When a shorted capacitor of wurtzite AlN (0001) on Pt(111) and under Ti-ended TiN(111) (8 cation planes thick, fcc Pt and rock-salt TiN strained to fit the film, abrupt single-domain model, polarized toward the top interface) is calculated with r2SCAN+rVV10 (remark: not checked against measurements; an electrode reconstructed), the out-of-plane polarization ratio P_mid-film/P_bulk is 98 %.